Calculated properties

3C-SiC, boron-for-silicon substitution adjacent to a silicon-site vacancy, 3C polytype, charge -1, spin 1, about Cs symmetry, nucleus: Si with 4 C at 1.85 to 1.90 Å, 3.72 Å from the atom with the most spin, mean of 4 alike by r²SCAN on HSE06 geometries (remark: the ground state is unsure; may be spin-contaminated) → site spin magnetisation (Voronoi-cell integration) 0.006 electrons
beta-Si3N4 [No. 176], hafnium-for-silicon substitution adjacent to a hafnium-for-silicon substitution, charge -1, spin 1/2, about C1 symmetry, nucleus: Si with 4 N at 1.68 to 1.74 Å, 3.24 Å from the atom with the most spin by DD-PBE0 on HSE06 geometries → site spin magnetisation (Voronoi-cell integration) 0.001 electrons
rutile SnO2, rhodium-for-tin substitution, charge 0, spin 1/2, about D2h symmetry, nucleus: Sn with 6 O at 2.05 to 2.10 Å, 3.7 Å from the atom with the most spin, mean of 4 alike by PBEsol on HSE06 geometries → site spin magnetisation (Voronoi-cell integration) 0.000 electrons
HfO2 [Pca21], Ti on Hf's site next to Zr on Hf's site, charge -1, spin 1/2, about C1 symmetry, nucleus: Hf with 7 O at 2.05 to 2.29 Å, 3.37 Å from the atom with the most spin by r²SCAN on HSE06 geometries (remark: the electron may be partly the host's own) → site spin magnetisation (Voronoi-cell integration) 0.003 electrons
A-La2O3, copper-for-lanthanum substitution, charge +1, spin 1/2, about C1 symmetry, nucleus: Cu with 4 O at 1.84 to 1.88 Å and 2 La at 3.21 Å, part of the defect, 3.65 Å from the atom with the most spin by r²SCAN on HSE06 geometries (remark: a lower, rearranged state exists) → site spin magnetisation (Voronoi-cell integration) 0.002 electrons
zinc-blende GaP [No. 216], phosphorus-on-gallium antisite, charge -1, spin 1/2, about C3v symmetry, nucleus: Ga with 4 P at 2.35 to 2.37 Å, 3.99 Å from the atom with the most spin, mean of 6 alike by DD-PBE0 on HSE06 geometries → site spin magnetisation (Voronoi-cell integration) 0.008 electrons
wurtzite AlN [No. 186], lithium-for-aluminum substitution adjacent to a scandium-for-aluminum substitution, charge -1, spin 1/2, about Cs symmetry, nucleus: N with 3 Al at 1.82 to 1.85 Å and 1 Li at 1.95 Å, 3.21 Å from the atom with the most spin, mean of 2 alike by r²SCAN on HSE06 geometries → site spin magnetisation (Voronoi-cell integration) 0.073 electrons
Ge-I, carbon-vacancy complex, at the measured lattice, charge -1, spin 1/2, about Cs symmetry, nucleus: Ge with 4 Ge at 2.45 to 2.46 Å, 5.81 Å from the atom with the most spin by r²SCAN on HSE06 geometries (remark: sensitive to the k-mesh) → site spin magnetisation (Voronoi-cell integration) 0.012 electrons
alpha-Al2O3 [R-3c], C on O's site next to Y on Al's site, charge +1, spin 1/2, about C1 symmetry, nucleus: Y with 6 O at 2.06 to 3.06 Å and 1 C at 2.49 Å, part of the defect, 2.49 Å from the atom with the most spin by HSE06 (remark: a lower, rearranged state exists) → site spin magnetisation (Voronoi-cell integration) 0.042 electrons, l = 0 projected spin population in the atom's PAW sphere 0.004 electrons, integrated p spin density inside the atomic PAW sphere 0.025 electrons, integrated d spin density inside the atomic PAW sphere 0.040 electrons, atomic f spin population ρ_f (PAW sphere) 0.007 electrons
c-Si, aluminum on a lattice site adjacent to tellurium on a lattice site, charge 0, spin 1/2, about C3v symmetry, nucleus: Si with 4 Si at 2.36 Å, 4.26 Å from the atom with the most spin, mean of 3 alike by r²SCAN on HSE06 geometries (remark: the cell is far too small for this state) → site spin magnetisation (Voronoi-cell integration) 0.003 electrons
monoclinic ZrO2 [P21/c], Cl on O's site next to Ga on Zr's site, charge -1, spin 1/2, on the O site with 3 Zr at a mean 2.09 Å, about C1 symmetry, nucleus: Zr with 7 O at 2.07 to 2.27 Å, 3.18 Å from the atom with the most spin by r²SCAN on HSE06 geometries (remark: this charge is never the stable one) → site spin magnetisation (Voronoi-cell integration) 0.168 electrons
ordered Hf0.5Zr0.5O2 [No. 7], fluorine-for-oxygen substitution adjacent to a fluorine-for-oxygen substitution, polar orthorhombic phase, Hf and Zr in alternate (001) planes, charge +1, spin 1/2, on the O site with 1 Hf and 2 Zr at a mean 2.11 Å and the O site with 2 Hf and 1 Zr at a mean 2.11 Å, about C1 symmetry, nucleus: Zr with 5 O at 2.13 to 2.22 Å and 2 F at 2.18 to 2.33 Å, with the most spin by r²SCAN on HSE06 geometries (remark: this charge is never the stable one) → site spin magnetisation (Voronoi-cell integration) 0.469 electrons
cubic BN [No. 216], manganese-for-boron substitution, charge 0, spin 2, about D2d symmetry, nucleus: Mn with 4 N at 1.81 to 1.82 Å, part of the defect and with the most spin by HSE06 (remark: the ground state is unsure) → site spin magnetisation (Voronoi-cell integration) 3.517 electrons, l = 0 projected spin population in the atom's PAW sphere 0.022 electrons, integrated p spin density inside the atomic PAW sphere 0.110 electrons, integrated d spin density inside the atomic PAW sphere 3.350 electrons
sinoite (Si2N2O), aluminum-for-silicon substitution adjacent to an oxygen-on-nitrogen antisite, charge +1, spin 1/2, about C1 symmetry, nucleus: Si with 1 O at 1.60 Å and 3 N at 1.70 to 1.76 Å, 1.76 Å from the atom with the most spin by r²SCAN on HSE06 geometries → site spin magnetisation (Voronoi-cell integration) -0.009 electrons
tetragonal SrTiO3 [I4/mcm], Ru on Ti's site, charge -1, spin 1/2, about C4h symmetry, nucleus: Ti with 6 O at 1.90 to 1.99 Å, 3.88 Å from the atom with the most spin, mean of 4 alike by HSE06 (remark: some of the distortion may be the host's own) → site spin magnetisation (Voronoi-cell integration) 0.003 electrons, integrated d spin density inside the atomic PAW sphere 0.003 electrons
zinc-blende Si0.5Ge0.5, manganese interstitial, an ordered alloy, charge +2, spin 5/2, about Td symmetry, nucleus: Si with 4 Ge at 2.40 Å, 4.63 Å from the atom with the most spin, mean of 12 alike by r²SCAN on HSE06 geometries → site spin magnetisation (Voronoi-cell integration) 0.007 electrons